First-principles data

Crystal, Symmetry, Method, Result
CaNbO3, Pnma, r2SCAN+rVV10, density ρ 4.95 g/cm3; energy above the convex hull of competing phases 57 meV/atom; cohesion energy 6.62 eV per atom; density of states at the Fermi level 0.33 per eV per atom
Rb2Ti6O13, C2/m, r2SCAN meta-GGA, density ρ 4.05 g/cm3; energy above the convex hull of competing phases -15 meV/atom; cohesion energy 6.35 eV per atom